DFT results

crystal  case  theory  remark  thermodynamic energy threshold E_thr at 0 K [eV]
F atom elimination from TaOF2 upon gas-phase electron capture to leave the TaOF⁻ anion  -  ωB97M-V//ωB97X-D3(BJ)  not checked against measurements  4.98
the gas-phase dissociative ionization e⁻ + iPrCpH → C5H5 (SMILES [C]1=CC=CC1) + iPr⁺ + 2 e⁻  parent molecule: 1-isopropylcyclopentadiene  B2GP-PLYP-D3(BJ)//ωB97X-D3(BJ)  this method's mean absolute error is over its lab check's limit  11.78